{"compound": "In2GaP2Sb", "space_group": "Imm2", "system": "(010) surface, 12.5 Å film", "method": "mBEEF", "calculated lowest direct bandgap [eV]": 1.046}
{"compound": "ordered PtSe1.2Te0.8", "space_group": "P-3m1", "system": "As dopant on a Te site (site 2 of 2), substituted fraction x = 1/12", "method": "r²SCAN+rVV10", "density of electronic states g(E) within roughly 0.4 eV on either side of the Fermi level [states/eV per atom]": 0.314}
{"compound": "TaW3S8", "space_group": "Imm2", "system": "Cl substituting for S (site 4 of 4), 1 in 16", "method": "r²SCAN+D3(BJ)-ATM", "remark": "doubtful: it includes the strain energy of another functional's geometry", "substitution energy [eV]": -0.3}
{"compound": "Zr2Ti2VN5", "space_group": "I4mm", "system": "(110) surface, 4.4 Å film", "method": "PBEsol+DMFT", "maximum long-time d-shell magnetic moment in the paramagnetic phase [μ_B]": 0.943, "max. d-shell μ_inst [μ_B]": 1.980, "quasiparticle mass enhancement factor m*/mb": 1.573}
{"compound": "LaIrIn4", "space_group": "Pmma", "system": "neutral Ir monovacancy, calculated in a cell of 24 atoms", "method": "HSE12", "remark": "doubtful: the average over energy may be far from the value at the Fermi level itself, and can even change the other way", "density of electronic states g(E) within roughly 0.4 eV on either side of the Fermi level [states/eV per atom]": 0.294}
{"compound": "ordered Ga0.5Al0.5Bi", "space_group": "I-42d", "system": "(110) facet, film 9.0 angstroms in thickness", "method": "MS-B86bl", "IP [eV]": 4.1}
{"compound": "Ga3Al5P8", "space_group": "Amm2", "system": "Zn substituting for Ga (site 2 of 2), 1 in 6", "method": "HSE06", "calculated widest DOS gap near the Fermi level EF [eV]": 1.990, "calculated HOMO-LUMO energy gap ΔEHL [eV]": 0.000}
{"compound": "Ti5Mo3C2N2", "space_group": "C2", "system": "neutral N monovacancy, 36-atom host supercell, chemical potentials taken from the elemental phases", "method": "BEEF-vdW", "remark": "doubtful: it includes the strain energy of another functional's geometry", "E_f [eV]": 3.2}
{"compound": "In4PN3", "space_group": "P63mc", "method": "MACE-MPA-0+D3(BJ) (machine-learned potential)", "cell volume per atom [Å³ per atom]": 18}
{"compound": "MnCu3Al6", "space_group": "P3m1", "system": "(11-20) facet, film 6.1 angstroms in thickness", "method": "r²SCAN", "surface energy [J m⁻²]": 1.3}
{"compound": "MnCo2Al", "space_group": "Fm-3m", "system": "Cu substituting for Co, 12.5% Cu", "method": "r²SCAN", "density of electronic states g(E) within roughly 0.4 eV on either side of the Fermi level [states/eV per atom]": 0.525, "spin polarisation of the electronic states near the Fermi level [%]": 23.00, "net spin magnetization integrated over the cell [μ_B]": 18.25, "maximum local spin moment [μ_B]": 3.108}
{"compound": "In6Ga2Bi", "space_group": "C2/m", "method": "PET-OMAD-S (machine-learned potential)", "cell volume per atom [Å³ per atom]": 25}
{"compound": "Ru2CoAl2", "space_group": "I4/mmm", "system": "(001) facet, film 7.0 angstroms in thickness", "method": "PET-OMat-S (machine-learned potential)", "surface energy [J m⁻²]": 1.2}
{"compound": "Ru2Al3", "space_group": "I4/mmm", "system": "As dopant on a Ru site, with 10% arsenic", "method": "r²SCAN", "density of electronic states g(E) within roughly 0.4 eV on either side of the Fermi level [states/eV per atom]": 0.298}
{"compound": "galena (lead(II) sulfide)", "space_group": "Fm-3m", "system": "Ir dopant on a Pb site, with 12.5% iridium", "method": "PBEsol", "calculated HOMO-LUMO energy gap ΔEHL [eV]": 0.000}
{"compound": "CaCu2Si", "space_group": "P63/mmc", "method": "PBEsol", "remark": "without LO-TO splitting", "highest phonon wavenumber at q = 0 (without LO–TO splitting) [1/cm]": 350}
{"compound": "Hf5TiN6", "space_group": "P2/m", "method": "BEEF-vdW", "density of electronic states g(E) within roughly 0.4 eV on either side of the Fermi level [states/eV per atom]": 0.345}
{"compound": "HgAl2Po4", "space_group": "I-4", "system": "Te dopant on a Po site, substituted fraction x = 1/20", "method": "LDA", "remark": "doubtful: it includes the strain energy of another functional's geometry", "substitution energy [eV]": -0.3}
{"compound": "Mn2Pt3Ni5", "space_group": "P4/mmm", "system": "Pd dopant on a Ni site (site 2 of 3), with 10% palladium", "method": "MS-B86bl", "density of electronic states g(E) within roughly 0.4 eV on either side of the Fermi level [states/eV per atom]": 0.909, "spin polarisation of the electronic states near the Fermi level [%]": -20.95, "net spin magnetization integrated over the cell [μ_B]": 23.82, "maximum local spin moment [μ_B]": 3.691}
{"compound": "ScTeCl", "space_group": "Pmmn", "method": "CAM-B3LYP", "calculated energy gap [eV]": 3.9}
{"compound": "CdZn6O7", "space_group": "C2", "system": "neutral interstitial H atom, 28-atom host supercell, chemical potentials taken from the elemental phases", "method": "r²SCAN+D4", "E_f [eV]": 0.9}
{"compound": "ordered Ba0.25Sr0.75ZrO3", "space_group": "Pm", "system": "La dopant on a Zr site (site 1 of 2), substituted fraction x = 1/8", "method": "HSE06", "calculated widest DOS gap near the Fermi level EF [eV]": 4.465, "calculated HOMO-LUMO energy gap ΔEHL [eV]": 0.000, "net spin magnetization integrated over the cell [μ_B]": 1, "maximum local spin moment [μ_B]": 0.234}
{"compound": "SrIrGe3", "space_group": "I4mm", "system": "neutral Ir monovacancy, 25-atom host supercell, chemical potentials taken from the elemental phases", "method": "r²SCAN", "E_f [eV]": 2.3}
{"compound": "PoSe3", "space_group": "Im-3m", "method": "HSE06", "bulk modulus [GPa]": 73}
{"compound": "Li3CeSb2", "space_group": "P-3m1", "system": "(10-10) facet, film 11.8 angstroms in thickness", "method": "HSE06", "calculated energy gap [eV]": 0.5}
{"compound": "GaAl4As5", "space_group": "I-4m2", "method": "PBEsol", "hole effective mass mh* harmonically averaged over directions [m_e]": 0.203, "VRH shear modulus G [GPa]": 40.26, "Young's modulus E in the Hill approximation [GPa]": 101.7, "ν (Hill average)": 0.264, "Vickers hardness HV from an empirical formula [GPa]": 6.079}
{"compound": "CoMoP2", "space_group": "P63/mmc", "system": "(11-20) facet, film 8.2 angstroms in thickness", "method": "HSE06", "calculated energy gap [eV]": 0.0}
{"compound": "Zr2NbAu", "space_group": "P4/mmm", "system": "(110) facet, film 7.3 angstroms in thickness", "method": "PBEsol", "surface energy [J m⁻²]": 1.9}
{"compound": "La9Al3O2", "space_group": "P-3m1", "system": "N dopant on an O site, substituted fraction x = 1/4", "method": "r²SCAN+D3(BJ)-ATM", "substitution energy [eV]": 2.7}
{"compound": "WPt6In", "space_group": "P4/mmm", "system": "neutral W monovacancy, calculated in a cell of 32 atoms", "method": "r²SCAN", "density of electronic states g(E) within roughly 0.4 eV on either side of the Fermi level [states/eV per atom]": 0.511}
{"compound": "CdZnO2", "space_group": "Cmc21", "system": "(010) surface, 12.6 Å film", "method": "HSE12", "conduction band minimum below the vacuum level [eV]": 4.6}
{"compound": "Y2ScIn3Se6", "space_group": "C2/m", "system": "(010) facet, film 18.0 angstroms in thickness", "method": "PBEsol", "conduction band minimum below the vacuum level [eV]": 3.2}